Simulation summary

According to anisotropic Eliashberg theory in r2SCAN, Pt₇HoGe₂ (space group I4/mmm) has a Tc (anisotropic Eliashberg, r2SCAN) of 0.0 K.